At the DFT-r2SCAN level, polar orthorhombic (Pca21) ZrO₂ with Zn on 3.12% of the cation sites and compensating vacancies on 1.56% of the O sites ((001) film, -2% biaxial strain, Zr₃₁ZnO₆₃ SQS cell, single domain, axis 1 = long axis, axis 3 ∥ P (fluorite reference)) (remark: not checked against measurements) shows a C44 of 82 GPa, a C55 of 85 GPa and a C66 of 128 GPa.

According to LAK with a full core hole on r2SCAN geometries, an O atom (neighbours Zn at 1.93 Å (which has 5 O), Zn at 1.95 Å (4 O), Zn at 1.97 Å (4 O)) in non-crystalline In–Ga–Zn oxide with [In]:[Ga]:[Zn] = 2:1:2 (defect-free quenched configuration #4, spectral broadening 1 eV, measured ZnO peak used as the energy calibration standard) (remark: such values missed their lab check; a learned potential made the glass) has a photon energy at which the O K-edge absorption cross section first reaches 0.25 Mb of 531.62 eV, an O K-edge XAS intensity-weighted average energy (IWAE, 528–548 eV) of 537.91 eV, an O K-edge XANES peak energy (peak 1 of 2) of 534.6 eV and a photon energy of O K-edge absorption peak 2 of 2 of 545.0 eV.

According to HSE06 on r2SCAN geometries, an O atom (bonded to 2 In and 1 Ga; 3.46 Å from the defect) at an O vacancy holding two H (charge 0; as two H on metals; the missing O was bonded to 2 In, 1 Ga and 1 Zn; nearest metals Zn at 1.9 Å, Ga at 2.1 Å, In at 2.5 Å, In at 3.1 Å and In at 3.6 Å) in amorphous In-Ga-Zn oxide (In:Ga:Zn = 3:2:1) (remark: such values missed their lab check; a learned potential made the glass) has a ¹⁷O QCC (C_Q) of 6.02 MHz.

According to HSE06 (relaxed in HSE06), oxygen vacancy in amorphous InGaZnO₄ (remark: a learned potential made the glass; not checked against measurements; the RPA puts such levels lower in energy) has a sample-to-sample standard deviation of the +2/0 charge-state transition level, between the ground-state sites of each charge of 0.06 eV.